| Formula | Case | Functional | ZPE correction to E_ads (before reaction) [eV] | ZPE(separated products) − ZPE(separated reactants) [eV] |
|---|---|---|---|---|
| clean InP(110) surface | etch step *In + *PH2 + HF(g) → *In-F + PH3(g) (HF turning PH2 into PH3; once the site has reacted with 2 HF), periodic slab with a lateral area of 1.47 nm² | r²SCAN+rVV10 | 0.09 | -0.05 |